Computed values

We ran scalar-relativistic Hartree-Fock on the As–Se pair (neutral atoms, isolated) (lowest electronic state found, relative to the separate atoms) (remark: not checked against measurements) and found that its pair potential V(r) at r = 1.2 Å is 54.66 eV, its pair potential V(r) at r = 1.3 Å is 35.43 eV, its pair potential V(r) at r = 1.4 Å is 22.36 eV, its pair potential V(r) at r = 1.5 Å is 13.53 eV, its pair potential V(r) at r = 1.6 Å is 7.663 eV and its pair potential V(r) at r = 1.8 Å is 1.514 eV.
We ran r2SCAN+rVV10 on the reaction [CH2O3S]H* + RuO4 → [CH2O3S]ORuO2(OH)* at a full inhibitor layer of methanesulfonic acid (bound by MeSO3H + OH* → CH3SO3* + H2O; 0.7 per nm²) on methylated amorphous SiO2 (a model of SiOCH), with 2.8 Si-CH3 and 1.4 OH per nm² (1.45 nm² cell) (remark: not checked against measurements; an unconfirmed saddle; one patch of a glass that a learned potential made; the slab may have a lower form) and found that its energy of the transition state with respect to the separated reactants is 1.12 eV and its activation barrier from the adsorbed state is 1.60 eV.
We ran r2SCAN on r2SCAN+rVV10 geometries on wurtzite AlN with a pair of Sc atoms on Al sites at the 180° domain wall on (21-30) (an IDB* with a kink every 2½ cells, whose step moves those kinks, charge 0, defect at (0.333, 0.667, 0) and (-0.333, 0.333, 0.5) of the non-polar parent's cell, one defect per 82 Å² of wall) (remark: not checked against measurements) and found that its maximum cumulative energy rise as the domain wall passes the defect, easier direction is 1.092 eV, its largest overall uphill energy for the domain wall to get past the defect, harder of the two directions is 1.092 eV and its energy barrier for moving the defect-free domain wall over the same wall area is 1.027 eV.
When the gas-phase dissociation SnEtCl → SnEt + Cl is calculated with PBE0-D3(BJ)//ωB97X-D3(BJ) (remark: not checked against measurements), the energy required to break the bond at T = 0 K is 3.98 eV.
When In at the coincidence interface of Cu(111) with N-terminated TiN(111) (one solute atom per 0.66 nm², matched at 4:3 surface cells, rotated by 30°, TiN strained by -2.4% and -2.4%) is calculated with DFT (r2SCAN) (remark: this method missed its lab check; an idealized interface, with no sites tried inside the TiN), the Δ(2γ_int) per solute atom in the Rice-Wang model, solute on the Cu fracture surface (negative = embrittling) is -1.25 eV and the change in the Griffith work of interfacial separation due to the solute (solute on the Cu fracture surface) is -0.30 J m⁻².
When HfCl4 adsorbed on a full inhibitor layer of CF3COOH (bound by CF3COOH + NH2* → C2O2F3* + NH3; 3.4 per nm²), less one molecule per cell, on amorphous Si3N4 with 4.3 NH2 and 4.3 NH per 100 Å² of surface (1.16 nm² cell, gas at 10 Pa) is calculated with transition-state theory on HSE06-D3(BJ)//r2SCAN+rVV10 (remark: not checked against measurements; one patch of a glass that a learned potential made; the slab has a lower form; with estimated vibrations), the log₁₀ of the equilibrium fractional surface coverage of the undissociated molecule at 250 °C, reactions excluded is -3.7.
When the Zr_Cu-N_i pair in copper (Cu) in Fm-3m, No. 225 (108-site supercell) is calculated with DFT (r2SCAN) (remark: not checked against measurements; only an order of magnitude, with no vibrational entropy), the common logarithm of the equilibrium pair formation constant at 100 °C (pairs over the product of unbound solutes, each normalised per host atom, at infinite dilution) is 16.2 and the common logarithm of the equilibrium pair formation constant at 400 °C (pairs over the product of unbound solutes, each normalised per host atom, at infinite dilution) is 9.4.
When the gas-phase reaction SiH2I2 + HF → SiHFI2 + H2 is calculated with transition-state theory on r2SCAN-D4//PBE0-D3(BJ) (remark: not checked against measurements; the barrier from the reactants' complex may be much higher), the log10 of the rate per molecule in s⁻¹ at a co-reactant partial pressure of 100 Pa and 200 °C is -9.0, the log10 of the rate per molecule in s⁻¹ at a co-reactant partial pressure of 100 Pa and 300 °C is -6.8 and the log10 of the rate per molecule in s⁻¹ at a co-reactant partial pressure of 100 Pa and 400 °C is -5.3.
When the breaking of the Si-N bond in a cluster model of SiCN, Si(CH3)2(NH2)-NHSiH3, on reaction with HF in the aqueous phase (3 further explicit waters, etchant at 1 mol/L, associative path) is calculated with ωB97M-V/C-PCM//B3LYP-D4 (remark: this method missed its lab check; probably overstates the barrier, as another protonated group would leave first; ωB97M-V's Si-N barriers are far below those from measured etch rates), the ΔG‡(25 °C, largest rise from reactants or any earlier minimum) is 63.6 kJ mol⁻¹ and the log₁₀(k_TST/s⁻¹) per bond (25 °C, [etchant] = 1 M) is 1.7.
We ran rev-vdW-DF2 on an antiparallel bilayer of PtSe2 sliding from AbC AcB to AbC BaC stacking (at -2% biaxial strain, sites lettered from the bottom, anions in capitals) (remark: not checked against measurements; sensitive to the choice of valence shells) and found that its interlayer binding energy is 21.31 meV/Å², its sliding energy barrier is 26.65 meV per unit cell, its lateral sliding barrier divided by the in-plane cell area is 2.324 meV/Å² and its ideal interlayer shear strength is 566 MPa.
We ran r2SCAN ΔSCF on r2SCAN+rVV10 geometries on a C atom (in C14H17Ru; bonded to 3 C and Ru; one of 2 alike) of the adsorbed product of the step Ru(EtCp)2 → C14H17Ru* + H* (Ru(EtCp)2 dissociates at a C-H bond of an ethyl's CH3) on Ru(0001), with a quarter layer of O in hcp hollows (2×2) (coverage 0.99 per nm²) (remark: its lab check passed, but had no case like this; the product may have lower forms; the hole is probably overscreened in this small cell) and found that its C 1s BE (vs. EF, one-point calibration to experiment) is 284.77 eV.
When the gas-phase reaction Ru(CH2CHCH2)2(cod) → Ru(cod) + CH2CHCH2CH2CHCH2 (cod: 1,5-cyclooctadiene) is calculated with transition-state theory on CCSD(T)//PBE0-D3(BJ) with Lindemann falloff (remark: the same calculation in ωB97M-V missed its lab check on main-group rates; the saddle lies below the separated products), the log10(k/s⁻¹) at 300 °C and 100 Pa N2 is -8.9.
When amorphous indium gallium zinc oxide (In:Ga:Zn = 2:3:1 in atomic ratio) with interstitial oxygen (charge 0, as a peroxide ion, with O bonded to Ga at 1.91 Å, In at 2.13 Å, and O bonded to Zn at 2.05 Å, In at 2.25 Å, In at 2.62 Å) is calculated with DFT (r2SCAN) (remark: a learned potential made the glass), the interatomic distance in the O–O bond is 1.532 Å, the highest harmonic frequency from a partial Hessian of the defect atoms only is 812 1/cm and the mean q_Bader of that O is -0.72 e.
When interstitial Mo in monoclinic HfO2 in P21/c (charge +3, spin 1/2, about C1 symmetry, nucleus: Hf with 7 O at 2.06 to 2.21 Å, 2.89 Å from the atom with the most spin) is calculated with r2SCAN on HSE06 geometries, the spin density integrated over the atom's Voronoi cell is 0.050 electrons.
When a neutral P atom on Si's site in hydrogen-covered silicon (001)-2×1 surface with its in-plane lattice parameter changed by −3.0% (2.22 nm² cell) is calculated with HSE06-D3(BJ)//r2SCAN+rVV10 (remark: r2SCAN+rVV10 missed its lab check; its electronic state is in doubt), the segregation energy from the ninth to the sixth atomic layer, negative if favourable is 0.01 eV and the segregation energy from the ninth atomic layer to the top atomic layer, with that site's H gone to the gas as ½ H2 (negative if favourable) is -0.65 eV.
We ran DFT (PBEsol) on monoclinic (P21/c) Hf0.5Zr0.5O2 with Dy on 6.25% of the cation sites and compensating vacancies on 1.56% of the O sites (stress-free, one quasi-random Hf15Zr15Dy2O63 cell) (remark: not checked against measurements) and found that its average high-frequency dielectric constant ε∞ is 5.04.